{"formula": "Zr(NEtMe)4 adsorbed on α-quartz SiO2(0001) with 9.7 geminal silanols per nm²", "case": "coverage 0.70 per nm², intact", "xc": "r2SCAN+rVV10", "remark": "this method missed its lab check; at best metastable, as a reacted form is lower in r2SCAN+rVV10", "energy of adsorption, negative when adsorption is favorable [eV]": -0.84}
{"formula": "SiH2(NMe2)2 adsorbed on Si(100)-(2×1), with one OH and one H on each dimer, and every OH on the same side of the row", "case": "undissociated, 0.85 molecules/nm²", "xc": "rev-vdW-DF2//r2SCAN+rVV10", "remark": "not checked against measurements", "energy of adsorption, negative when adsorption is favorable [eV]": -0.84}
{"formula": "trisilylamine adsorbed on θ-TaN(0001), with a full layer of NH in the places of the next N", "case": "undissociated, 1.12 molecules/nm²", "xc": "vdW-DF2", "remark": "not checked against measurements; an idealized termination", "energy of adsorption, negative when adsorption is favorable [eV]": -0.50}
{"formula": "H₂S on Ge(110) whose top Ge atoms each carry one H", "case": "undissociated, 0.74 molecules/nm²", "xc": "rev-vdW-DF2//r2SCAN+rVV10", "remark": "not checked against measurements", "energy of adsorption, negative when adsorption is favorable [eV]": -0.15}
{"formula": "MgCp2 adsorbed on hydroxylated α-Al2O3(0001), with 15.3 bridging OH per nm²", "case": "coverage 0.73 per nm², intact", "xc": "HSE06-D3//r2SCAN+rVV10", "remark": "not checked against measurements; partly dissociated, with a bond stretched by over 18%", "energy of adsorption, negative when adsorption is favorable [eV]": -1.03}
{"formula": "AlMe2Cl adsorbed on chlorinated monoclinic HfO2(-111), with 2.3 terminal Cl and 6.9 bridging Cl per nm²", "case": "undissociated, 0.76 molecules/nm²", "xc": "ωB97M-V//r2SCAN+rVV10", "remark": "not checked against measurements; counts from the monomer, though the vapour can be largely dimers", "energy of adsorption, negative when adsorption is favorable [eV]": -0.83}
{"formula": "MeSO3H adsorbed on hydroxylated anatase TiO2(001), with 4.7 terminal OH per nm²", "case": "coverage 0.78 per nm², intact", "xc": "ωB97M-V//r2SCAN+rVV10", "remark": "not checked against measurements; the real surface's reconstruction is left out; at best metastable, as a reacted form is lower in r2SCAN+rVV10", "energy of adsorption, negative when adsorption is favorable [eV]": -0.95}
{"formula": "EtSH adsorbed on AlN(0001), with NH2 on three in four of the top Al atoms and NH3 on the rest", "case": "undissociated, 1.00 molecules/nm²", "xc": "r2SCAN+rVV10", "remark": "not checked against measurements; the slab has an unscreened polarization field", "energy of adsorption, negative when adsorption is favorable [eV]": -0.39}
{"formula": "Ti(CH3)2Cp2 adsorbed on Al-terminated Al3Ti(110)", "xc": "optB88-vdW//rev-vdW-DF2", "remark": "the same calculation in rev-vdW-DF2 missed its lab check; some starts fell apart, so it may be short-lived", "E_ad (negative = bound) [eV]": -0.75, "formation energy, ΔE_form, using solid Ti, CH₄ gas and H₂ gas as references [eV]": 10.53}
{"formula": "Rh(111) with adsorbed HI", "xc": "r2SCAN+rVV10//rev-vdW-DF2", "remark": "the same calculation in rev-vdW-DF2 missed its lab check; some starts fell apart, so it may be short-lived; the slab's lower magnetic state isn't used", "E_ad (negative = bound) [eV]": -0.90}
{"formula": "adsorbed C₂F₆ on bare Cu(111)", "case": "undissociated, 1.14 molecules/nm²", "xc": "r2SCAN+rVV10", "remark": "this method missed its lab check", "energy of adsorption, negative when adsorption is favorable [eV]": -0.27}
{"formula": "SiMe3(NEt2) adsorbed on diamond(100)-(2×1), with one H on each dimer atom", "case": "coverage 0.99 per nm², intact", "xc": "ωB97M-V//r2SCAN+rVV10", "remark": "not checked against measurements", "energy of adsorption, negative when adsorption is favorable [eV]": -0.70}
{"formula": "aniline inhibitor adsorbed on uncovered Al(111)", "case": "undissociated, 0.91 molecules/nm²", "xc": "vdW-DF2", "remark": "the same calculation in r2SCAN+rVV10 missed its lab check", "energy of adsorption, negative when adsorption is favorable [eV]": -0.61}
{"formula": "TiCl₄ on bare beta-Mo₂N(001)", "case": "undissociated, 0.69 molecules/nm²", "xc": "r2SCAN+rVV10", "remark": "this method missed its lab check; the surface is metastable, as it has a lower form", "energy of adsorption, negative when adsorption is favorable [eV]": -4.66}
{"formula": "HBr adsorbed on amorphous Si₃N₄ with 4.3 NH₂ and 4.3 NH per nm²", "case": "undissociated, 0.86 molecules/nm²", "xc": "ωB97M-V//r2SCAN+rVV10", "remark": "not checked against measurements; one small patch, and a learned potential made the glass; the surface is metastable, as it has a lower form; at best metastable, as a reacted form is lower in r2SCAN+rVV10", "energy of adsorption, negative when adsorption is favorable [eV]": -0.33}
{"formula": "acetylacetone (enol) adsorbed on hydroxylated hexagonal La2O3(0001), with 10.0 OH per nm²", "case": "undissociated, 0.83 molecules/nm²", "xc": "HSE06-D3//r2SCAN+rVV10", "remark": "not checked against measurements; one of several forms of this termination; the surface is metastable, as it has a lower form; at best metastable, as a reacted form is lower in r2SCAN+rVV10; a bond of the surface opens", "energy of adsorption, negative when adsorption is favorable [eV]": -1.33}
{"formula": "AlHCl₂/NiAl(110) with mixed Al/Ni termination", "xc": "r2SCAN+rVV10//rev-vdW-DF2", "remark": "the same calculation in rev-vdW-DF2 missed its lab check", "E_ad (negative = bound) [eV]": -2.25, "formation energy, ΔE_form, using solid Al, HCl gas and H₂ gas as references [eV]": -3.92}
{"formula": "octafluorocyclobutane adsorbed on bare amorphous InGaZnO4", "case": "undissociated, 0.86 molecules/nm²", "xc": "ωB97M-V//r2SCAN+rVV10", "remark": "not checked against measurements; one small patch, and a learned potential made the glass", "energy of adsorption, negative when adsorption is favorable [eV]": -0.87}
{"formula": "Si₃H₈ adsorbed on Si-terminated PtSi(011) (axes b < a < c)", "xc": "r2SCAN+rVV10//rev-vdW-DF2", "remark": "the same calculation in rev-vdW-DF2 missed its lab check", "E_ad (negative = bound) [eV]": -0.51, "reaction energy of formation from gaseous SiH₄ and gaseous H₂ [eV]": -0.33}
{"formula": "Si(OEt)4 adsorbed on bare bixbyite Y2O3(111)", "case": "undissociated, 0.52 molecules/nm²", "xc": "rev-vdW-DF2//r2SCAN+rVV10", "remark": "not checked against measurements", "energy of adsorption, negative when adsorption is favorable [eV]": -2.57}
{"formula": "W(110) with adsorbed SiHF₃", "xc": "RPBE//rev-vdW-DF2", "remark": "the same calculation in rev-vdW-DF2 missed its lab check; some starts fell apart, so it may be short-lived", "E_ad (negative = bound) [eV]": 0.15, "reaction energy to form it from the gases HF, SiH₄ and H₂ [eV]": -3.37}
{"formula": "GaEt3 adsorbed on hydroxylated wurtzite ZnO(0001), with 5.6 bridging OH per nm²", "case": "coverage 0.92 per nm², intact", "xc": "HSE06-D3//r2SCAN+rVV10", "remark": "not checked against measurements; the slab has an unscreened polarization field; at best metastable, as a reacted form is lower in r2SCAN+rVV10; a bond of the surface opens", "energy of adsorption, negative when adsorption is favorable [eV]": -1.94}
{"formula": "Mo(110) with adsorbed SiHCl₃", "xc": "r2SCAN+rVV10//rev-vdW-DF2", "remark": "the same calculation in rev-vdW-DF2 missed its lab check; some starts fell apart, so it may be short-lived", "E_ad (negative = bound) [eV]": -0.75, "reaction energy to form it from the gases HCl, SiH₄ and H₂ [eV]": -3.28}
{"formula": "BF₃ on Ru(0001)-(1×1)-H with H in fcc hollow sites", "case": "undissociated, 0.99 molecules/nm²", "xc": "rev-vdW-DF2", "remark": "not checked against measurements", "energy of adsorption, negative when adsorption is favorable [eV]": -0.18}
{"formula": "EtI adsorbed on bare α-MoO3(010)", "case": "undissociated, 0.77 molecules/nm²", "xc": "rev-vdW-DF2//r2SCAN+rVV10", "remark": "not checked against measurements", "energy of adsorption, negative when adsorption is favorable [eV]": -0.30}
{"formula": "SiF₂I₂* on the Si-terminated hexagonal MoSi₂(10-11) surface", "xc": "RPBE//rev-vdW-DF2", "remark": "the same calculation in rev-vdW-DF2 missed its lab check", "E_ad (negative = bound) [eV]": 0.24, "formation energy referenced to gas-phase HF, SiH₄, HI and H₂ [eV]": -3.13}
{"formula": "thiophene adsorbed on bare RuAl(110)", "case": "undissociated, 1.00 molecules/nm²", "xc": "r2SCAN+rVV10", "remark": "this method missed its lab check; at best metastable, as a reacted form is lower in r2SCAN+rVV10", "energy of adsorption, negative when adsorption is favorable [eV]": -2.21}
{"formula": "AlEt3 adsorbed on bare Cu2O(111)", "case": "undissociated, 0.81 molecules/nm²", "xc": "RPBE-D3//r2SCAN+rVV10", "remark": "not checked against measurements; distant slab atoms move, so it may depend on the cell's size; counts from the monomer, though the vapour can be largely dimers; the surface is metastable, as it has a lower form; at best metastable, as a reacted form is lower in r2SCAN+rVV10", "energy of adsorption, negative when adsorption is favorable [eV]": -2.91}
{"formula": "acetylacetone (enol) adsorbed on hydroxylated monoclinic ZrO2(-111), with 4.5 bridging OH per nm²", "case": "undissociated, 0.75 molecules/nm²", "xc": "RPBE-D3//r2SCAN+rVV10", "remark": "not checked against measurements; at best metastable, as a reacted form is lower in r2SCAN+rVV10; a bond of the surface opens", "energy of adsorption, negative when adsorption is favorable [eV]": -0.78}
{"formula": "adsorbed H atom on the bare (110) surface of In₀.₅Ga₀.₅As", "case": "0.69 adsorbates per nm²", "xc": "rev-vdW-DF2//r2SCAN+rVV10", "remark": "the same calculation in r2SCAN+rVV10 missed its lab check; the alloy is an ordered stand-in", "energy of adsorption, negative when adsorption is favorable [eV]": -1.95, "adsorption energy E_ads, with ½ E(H₂) as the adsorbate reference [eV]": 0.48}
{"formula": "Zn(Me-amd)(C2H5) adsorbed on Ir(111)", "case": "Me-amd: N,N'-dimethylacetamidinate", "xc": "rev-vdW-DF2", "remark": "this method missed its lab check", "E_ad (negative = bound) [eV]": -3.06, "formation energy taking Zn(s), CH₄(g), NH₃(g) and H₂(g) as the reference states [eV]": 3.60}
{"formula": "atomic N adsorbed on bare TiN(100)", "case": "coverage 0.86 per nm²", "xc": "RPA@PBEsol//r2SCAN+rVV10", "remark": "not checked against measurements; the program warned about an electronic state; a bond of the surface opens", "energy of adsorption, negative when adsorption is favorable [eV]": -3.47}